Q: What does PBE+D4 give for MgCdS2 [R-3m] (-0.8% uniaxial strain along [11-20])?
A: The m$_h$* (harmonic average over directions) is 0.725 m₀, the E$_{strain}$ is 0.426 meV/atom and the uniaxial stress (tension positive) is -0.917 GPa.

Measurements on unstrained SiC (3C, F-43m) find a hole mass of 0.45 m_e.
Q: What does WC give for 3C-silicon carbide [F$\bar{4}$3m] (uniaxial ε_[110] = +1.5%, ε$_⊥$ = 0)?
A: The m$_h$* (harmonic average over directions) is 0.481 m₀.

Q: What does GGA-PBEsol give for trigonal Cs$_2$AuScCl$_6$ [P$\bar{3}$m1] (remark: doubtful)?
A: The m$_h$* (harmonic average over directions) is 3.436 m₀.

Q: What does RPBE give for monoclinic ordered Sn$_{0.5}$Si$_{0.5}$O$_2$ [C2] (remark: doubtful)?
A: The m$_h$* (harmonic average over directions) is 7.074 m₀.

Task: estimate the vdW-DF-cx result for tetragonal PbH$_2$GeO$_4$ [I$\bar{4}$2d].
Answer: m$_h$* (harmonic average over directions) 1.967 m₀

Q: What does GGA-PBE give for tetragonal zirconium oxysulfide [P$\bar{4}$m2] (remark: doubtful: it relaxed to a cell whose proportions differ from the given one's by over 8%)?
A: The m$_h$* (harmonic average over directions) is 0.927 m₀.

Q: What does GGA-PBEsol give for rhombohedral sodium bismuth sulfide [R$\bar{3}$m] (+0.8% biaxial strain parallel to (0001)) (remark: doubtful)?
A: The m$_h$* (harmonic average over directions) is 0.777 m₀.

Task: estimate the GGA-PBEsol result for cubic Na$_2$ReCl$_6$ [Fm$\bar{3}$m].
Answer: m$_h$* (harmonic average over directions) 1.489 m₀ and largest atomic spin magnetic moment 2.288 Bohr magnetons

Task: estimate the GGA-PBEsol result for rhombohedral KO$_3$Cl [R3m] (in the unit cell of KO$_3$Br).
Answer: m$_h$* (harmonic average over directions) 4.411 m₀

Q: What does GGA-PBEsol give for cryolite-type Na$_3$LuF$_6$ (remark: doubtful)?
A: The m$_h$* (harmonic average over directions) is 9.041 m₀.

Q: What does GGA-PBE give for Ga2AlPAs2 [I-4m2]?
A: The m$_h$* (harmonic average over directions) is 0.179 m₀.

Task: estimate the GGA-PBE result for trigonal Ga$_2$CS [P3m1].
Answer: m$_h$* (harmonic average over directions) 0.296 m₀, shear modulus (VRH average) 50.79 GPa, E$_{Hill}$ 126.0 GPa, elastic stiffness constant C$_{11}$ 202.4 GPa, elastic stiffness constant C$_{12}$ 60.65 GPa and elastic stiffness constant C$_{13}$ 27.08 GPa

Task: estimate the RPBE result for In2GaAlO6 [R3].
Answer: m$_h$* (harmonic average over directions) 1.977 m₀

Task: estimate the GGA-PBEsol result for triclinic La$_3$GeI$_5$ [P$\bar{1}$] (remark: doubtful).
Answer: m$_h$* (harmonic average over directions) 0.859 m₀

Task: estimate the DFT-LDA result for trigonal Ga$_2$AlN$_3$ [P3m1].
Answer: m$_h$* (harmonic average over directions) 0.636 m₀

Task: estimate the LAK result for tetragonal Hf$_2$SnSiO$_8$ [I$\bar{4}$m2] (-4.5% biaxial strain parallel to (110)).
Answer: m$_h$* (harmonic average over directions) 3.601 m₀

Task: estimate the GGA-PBEsol result for hexagonal ordered Ge$_{1.5}$Si$_{1.5}$N$_4$ [P$\bar{6}$] (remark: doubtful).
Answer: m$_h$* (harmonic average over directions) 4.249 m₀

Task: estimate the r²SCAN+rVV10 result for triclinic ordered BeI$_{1.25}$Br$_{0.75}$ [P1] (at a pressure of 0.5 GPa).
Answer: m$_h$* (harmonic average over directions) 2.394 m₀

Task: estimate the RPBE result for orthorhombic ordered Hf$_{0.25}$Zr$_{0.75}$O$_2$ [Pmm2] (uniaxial ε_[010] = -2.4%, ε$_⊥$ = 0) (remark: doubtful).
Answer: m$_h$* (harmonic average over directions) 1.181 m₀

Q: What does GLLB-SC give for scheelite-type NaO$_4$I (-3% biaxial strain parallel to (001)) (remark: doubtful)?
A: The m$_h$* (harmonic average over directions) is 5.489 m₀.

Task: estimate the AM05 result for spinel cadmium indate [Fd$\bar{3}$m] (+0.8% biaxial strain parallel to (001)) (remark: doubtful).
Answer: m$_h$* (harmonic average over directions) 3.140 m₀

Q: What does PBE+D3(BJ) give for trigonal Bi$_3$Te$_2$Se [P3m1] (-2.4% biaxial (0001) strain at constant perpendicular cell length) (remark: doubtful: the gap is so narrow that the bands may be inverted)?
A: The m$_h$* (harmonic average over directions) is 0.131 m₀.

Q: What does r²SCAN give for Ge5Si9 [C2] (+1.6% biaxial strain in the (001) plane)?
A: The m$_h$* (harmonic average over directions) is 0.178 m₀, the E$_{strain}$ is 6.256 meV/atom and the mean in-plane stress σ$_∥$ (positive = tensile) is 2.926 GPa.

Task: estimate the PBE+D3(BJ) result for 3R-MoSSe [R3m] (+2% biaxial strain in the (0001) plane).
Answer: m$_h$* (harmonic average over directions) 0.664 m₀, E$_{strain}$ 10.60 meV/atom and mean in-plane stress σ$_∥$ (positive = tensile) 4.646 GPa